Within DFT (PBEsol), Ca5 O14 Sr1 V4 in Amm2 (remark: doubtful: the cell and its end members may not have kept one structure) is found to have an energy of mixing from Sr3V2O7 and Ca3V2O7 in the I4/mmm structure of 8.438 meV/atom.